Calculated properties

Compound	Space group	Method	Volume [Å³/atom]
MgCa₂N₂	I4/mmm, no. 139	PBE	17